Computed values

We ran GGA-PBEsol on RuCo2NiSi8 in P2/m and found that its shortest Co–neighbor distance in the first coordination shell is 2.266 Å and its largest Co–ligand distance in the first coordination shell is 2.332 Å.
When Fe3Co3PtNi5 in Pm is calculated with GGA-PBEsol, the shortest Co–neighbor distance in the first coordination shell is 2.390 Å and the largest Co–ligand distance in the first coordination shell is 2.640 Å.
We ran r²SCAN on Na2CoSnO4 in C2/m and found that its shortest Co–neighbor distance in the first coordination shell is 2.118 Å and its largest Co–ligand distance in the first coordination shell is 2.215 Å.
We ran GGA-PBEsol on Co2PdNiGe4 in Pm and found that its shortest Co–neighbor distance in the first coordination shell is 2.269 Å and its largest Co–ligand distance in the first coordination shell is 2.866 Å.
When Mo2Ru3Co in Cm is calculated with GGA-PBE, the shortest Co–neighbor distance in the first coordination shell is 2.615 Å and the largest Co–ligand distance in the first coordination shell is 2.744 Å.
We ran GGA-PBEsol on RuCoSi2 in P2_1 and found that its shortest Co–neighbor distance in the first coordination shell is 2.303 Å and its largest Co–ligand distance in the first coordination shell is 2.837 Å.
We ran GGA-PBEsol on FeCo2Pt in P2/m and found that its shortest Co–neighbor distance in the first coordination shell is 2.564 Å and its largest Co–ligand distance in the first coordination shell is 2.611 Å.
We ran GGA-PBE on Sc3CoBC3 in Cm and found that its shortest Co–neighbor distance in the first coordination shell is 2.091 Å and its largest Co–ligand distance in the first coordination shell is 2.169 Å.
We ran GGA-PBEsol on AuCoAs in P-62m (at a pressure of 7.5 GPa) (remark: doubtful) and found that its shortest Co–neighbor distance in the first coordination shell is 2.552 Å.
When Fe7Co6Ni in P2/m is calculated with GGA-PBE, the shortest Co–neighbor distance in the first coordination shell is 2.456 Å and the largest Co–ligand distance in the first coordination shell is 2.473 Å.
When RuCo4Si10 in C2/m is calculated with GGA-PBE, the shortest Co–neighbor distance in the first coordination shell is 2.276 Å and the largest Co–ligand distance in the first coordination shell is 2.394 Å.
We ran GGA-PBE on Fe3Co2Pd5 in C2/m and found that its shortest Co–neighbor distance in the first coordination shell is 2.664 Å and its largest Co–ligand distance in the first coordination shell is 2.695 Å.